DFT results

Crystal & Space group & System & Theory & Remark & Result \\
\hline
3C-SiC & F-43m & Co on Si's site, 3C polytype, charge 0, spin 1/2, about Cs symmetry, nucleus: C with 3 Si at 1.87 to 1.90 Å and 1 Co at 1.93 Å, 1.93 Å from the atom with the most spin, mean of 2 alike & PBEsol on HSE06 geometries & another electronic state than HSE06's & isotropic ¹³C hyperfine coupling a -5.58 MHz; axial ¹³C hyperfine coupling b (A∥ = a + 2b) -1.78 MHz; net spin on the atom (in its Voronoi cell) 0.010 electrons \\
tetragonal O3SrTi & I4/mcm, tetragonal & Tc_{Ti}, charge 0, spin 3/2, about C1 symmetry, nucleus: O with 1 Ti at 1.90 Å, 1 Tc at 2.00 Å and 2 Sr at 2.67 to 2.72 Å, 2.0 Å from the atom with the most spin & r2SCAN on HSE06 geometries & some of the distortion may be the host's own; in a test radical the isotropic part was over 25% off the all-electron value & isotropic ¹⁷O hyperfine coupling a -1.67 MHz; axial ¹⁷O hyperfine coupling b (A∥ = a + 2b) 1.63 MHz \\